{"formula": "amorphous InGaZnO₄", "case": "O atom (neighbours Ga at 1.86 Å (which has 4 O), Zn at 1.93 Å (4 O), In at 2.11 Å (5 O)), quenched sample no. 8, free of defects, convolved with a 1 eV broadening function, energies calibrated on the observed peak of ZnO", "xc": "r2SCAN with a full core hole", "remark": "such values missed their lab check; a learned potential made the glass", "O K-edge XANES onset energy at σ = 0.25 Mb [eV]": 531.56, "E_centroid (O K-edge XAS, 528–548 eV) [eV]": 538.95, "O K-edge XAS peak position (1st of 3 peaks) [eV]": 533.0, "hν at the 2nd of 3 O K-edge absorption maxima [eV]": 536.2, "O K-edge XANES peak position (peak 3 of 3) [eV]": 545.7}